DFT results

an O vacancy near the o-Hf$_{0.5}$Zr$_{0.5}$O$_2$(100)/a-Al$_2$O$_3$ interface (within a-Al$_2$O$_3$, 2.9 Å beyond interface 2, first shell of 3 Al) was studied in r2SCAN (remark: one site in one model; shallow levels aren't counted; a lower structure may be missing), where its stable charge with the Fermi level at the VBM of orthorhombic Hf0.5Zr0.5O2 equals 2 e and its stable charge with the Fermi level at the CBM of orthorhombic Hf0.5Zr0.5O2 equals 0.00 e.
a V_O–2H complex near the o-Hf$_{0.5}$Zr$_{0.5}$O$_2$(100)/a-SiO$_2$ interface (5.7 angstroms inside the SiO$_2$ (amorphous) from interface 1) was studied in TASK (remark: one site in one model; shallow levels aren't counted; includes a wider rearrangement of the stack), where its stable charge with the Fermi level at the VBM of orthorhombic Hf0.5Zr0.5O2 equals 2 e and its stable charge with the Fermi level at the CBM of orthorhombic Hf0.5Zr0.5O2 equals 0.00 e.